r2SCAN+rVV10 predicts that FrNdCdSe3 [Cmcm] has an effective hole mass parallel to a of 0.44 m_0, an effective hole mass along the crystallographic c axis of 2.4 m_0 and a m*<sub>h</sub>,b of 2.9 m_0.
r2SCAN predicts that orthorhombic Sr<sub>2</sub>NiIrIn<sub>4</sub> intermetallic [Amm2] has a stiffness coefficient c<sub>44</sub> of 29.8 GPa, a stiffness coefficient c<sub>55</sub> of 29.9 GPa and a stiffness coefficient c<sub>66</sub> of 55.0 GPa.